First-principles data

tetragonal Ga4CN2O [I-42m] (keeping the Al4CN2O lattice) was studied in PBEsol (remark: without LO-TO splitting), where its highest-frequency Γ mode without LO–TO splitting equals 839 cm^-1.